{"formula": "individual Cu ad-atom on Cu(100) whose topmost layer has one in four atoms replaced by Ta", "xc": "r²SCAN+rVV10", "remark": "the added element's arrangement is assumed", "nearest Cu neighbor distance in the transition-state geometry of the most favorable hop [Å]": 2.28, "height h at the TS of the most favorable hop, above the top atom of the clean surface [Å]": 1.76, "QTAIM (Bader) charge at the saddle point of the lowest-barrier hop [e]": -0.14, "unsigned Hirshfeld spin moment of the adatom in the transition state for the easiest hop [Bohr magnetons]": 0.00}